Simulation summary

Formula; Space group; Case; Theory; Remark; Result
Ruddlesden-Popper Sr2TiO4; I4/mmm, tetragonal; Se substituting for O (next to 1 Ti), 2.78% Se-doped; DFT-HSE06; -; "lattice parameter a 3.895 Å; unit-cell edge length c 12.77 Å; mean dopant–nearest-neighbour distance 2.535 Å; relative change in volume per atom 2.462 %"
ordered Mg0.5Zn0.5Se; Pmc2_1, orthorhombic; (010) facet, 21.3 Å thick film; HSEsol; -; conduction band minimum below the vacuum level 3.6 eV
MgCdZn6S8; P-42m, tetragonal; neutral Zn vacancy (site 3 of 3), 32-atom cell, chemical potentials of the pure elements; DFT-HSE06; doubtful: it includes the strain energy of another functional's geometry; energy of formation 5.3 eV
PtAg15; P-6m2, hexagonal; neutral C interstitial defect, periodic cell with 32 atoms; DFT-r2SCAN; -; DOS near E_F (about ±0.4 eV) 0.261 states/eV per atom